Computed values

Calculations on isolated Co(ads) at step B (triangular microfacet) of Mg(0001) with RPBE (remark: the same calculation in r2SCAN+rVV10 missed its lab check on metal adatoms; the adatom is metastable, as it's lower once it enters or rearranges the surface) yield an adsorption energy at the step's foot, from the free atom (negative if bound) of -2.831 eV.
With RPBE, we obtain for isolated Ir(ads) at step B (triangular microfacet) of Pt(111) (remark: the same calculation in r2SCAN+rVV10 missed its lab check on metal adatoms; the program warned about an electronic state; functionals disagree on its spin) an adsorption energy at the step's foot, from the free atom (negative if bound) of -4.956 eV.
With PBEsol, we obtain for a single Sn adatom at a close-packed step on vicinal V(110) (remark: the same calculation in r2SCAN+rVV10 missed its lab check on metal adatoms) an adsorption energy at the step's foot, from the free atom (negative if bound) of -5.317 eV.
With PBEsol, we obtain for isolated In(ads) at step B (triangular microfacet) of Rh(111) (remark: the same calculation in r2SCAN+rVV10 missed its lab check on metal adatoms) an adsorption energy at the step's foot, from the free atom (negative if bound) of -4.496 eV.
Calculations on a single Ta adatom at a close-packed step of fcc Co(100) with r2SCAN+rVV10 (remark: this method missed its lab check on metal adatoms; the adatom is metastable, as it's lower once it enters or rearranges the surface) yield an adsorption energy at the step's foot, from the free atom (negative if bound) of -7.071 eV.
Calculations on a single Pd adatom at a close-packed step on vicinal Nb(110) with r2SCAN+rVV10 (remark: this method missed its lab check on metal adatoms; the program warned about an electronic state; the slab's magnetism may be an artefact) yield an adsorption energy at the step's foot, from the free atom (negative if bound) of -5.492 eV.
With RPBE, we obtain for a single Mn adatom at an A step (with a square microfacet) of Ru(0001) (remark: the same calculation in r2SCAN+rVV10 missed its lab check on metal adatoms) an adsorption energy at the step's foot, from the free atom (negative if bound) of -3.758 eV.
With RPBE, we obtain for a single Ni adatom at an A step (with a square microfacet) of Re(0001) (remark: the same calculation in r2SCAN+rVV10 missed its lab check on metal adatoms) an adsorption energy at the step's foot, from the free atom (negative if bound) of -4.752 eV.
Calculations on a single Sn adatom at an A step (with a square microfacet) of Pd(111) with PBEsol (remark: the same calculation in r2SCAN+rVV10 missed its lab check on metal adatoms) yield an adsorption energy at the step's foot, from the free atom (negative if bound) of -6.129 eV.
With r2SCAN+rVV10, we obtain for isolated Al(ads) at step B (triangular microfacet) of Hf(0001) (remark: this method missed its lab check on metal adatoms; the slab's magnetism may be an artefact) an adsorption energy at the step's foot, from the free atom (negative if bound) of -4.623 eV.